First-principles data

baddeleyite-type HfO2, complex of a N interstitial and a Ti atom occupying a Hf lattice site, charge state +3, C1 symmetry
functional: r2SCAN
remark: the structure may be metastable in r2SCAN
mean bond length d_N–O from the defect N to its 3 nearest O atoms (96-atom host supercell): 1.425 Å
net spin magnetic moment: 0 Bohr magnetons